Calculated properties

When a dilute Al dopant in Hf2Ag (I4/mmm) is calculated with DFT-r2SCAN (remark: it replaces Ag; with a chemical potential of -0.32 eV for the replaced atom), the impurity solution energy relative to its pure element is -0.64 eV. We ran r2SCAN+rVV10 with HSE06 band edges on V_Ag in Ag2In2Se3S (C2) (in the growth that favours it most) and found that its formation energy in the 0 charge state with the Fermi level at the valence band maximum is 1.09 eV and its formation energy in the -1 charge state with the Fermi level at the valence band maximum is 1.14 eV. When neutral V_Ba in BaNi2Al9 (P6/mmm) (Ba-rich) is calculated with DFT-r2SCAN, the formation energy without structural relaxation is 2.16 eV and the net magnetic moment change Δμ is 0.0 Bohr magnetons. When Ti3SiN2 (P63/mmc) is calculated with DFT-r2SCAN, the volume is 11.3 A^3/atom. When the (110) surface of forsterite (Mg2SiO4) (Pnma) (ending in 2 O over SiO, from the bulk band edges) is calculated with DFT-HSE06, the valence band maximum below the vacuum level is 9.17 eV. When PtSeS (R-3m) is calculated with r2SCAN+rVV10, the d_NN(Pt–S) is 2.42 Å and the d_NN(Pt–Se) is 2.48 Å. When a dilute Zr dopant in B2 FeCo (Pm-3m) is calculated with DFT-r2SCAN (remark: it replaces Fe), the solution energy E_sol at solute saturation is 1.07 eV, the misfit volume ΔV is 9.9 Å³ per solute atom and the solute magnetic moment is -0.3 Bohr magnetons. When the (021) surface of MnSc2TeO8 (Cmmm) (ending in half a plane of O over half a plane of TeO2, half a plane of O and Sc) is calculated with r2SCAN+U, the calculated forbidden gap width at the crystal surface is 1.03 eV. When Ta_Sr in Sr4Ta2O9 (P6_3/m) (site 2b at 0 0 0) is calculated with r2SCAN with HSE06 band edges (remark: From another starting structure this defect rearranged the whole cell, so a lower form exists, its energies are upper limits, and its levels may be wrong), the PL FWHM (300 K, hole capture, initial charge +2) is 0.63 eV. When the LaCuOS(101) surface (P4/nmm) (S termination above CuO, from the bulk band edges) is calculated with DFT-r2SCAN, the valence band maximum below the vacuum level is 4.46 eV. We ran r2SCAN+rVV10 with HSE06 band edges on F_O in WO2Cl2 (Pmc2_1) (site 2a at 0 0.49 0.48) (remark: further charges may be stable; Its formation energy is below zero at every Fermi level, so either the crystal takes up this defect in bulk, or a competing phase that would limit it isn't listed) and found that its PL FWHM (300 K, hole capture, initial charge 0) is 0.46 eV. When the LaRu4P12(100) surface (Im-3) (4 P termination above 4 Ru) is calculated with DFT-r2SCAN, the workfunction is 4.92 eV.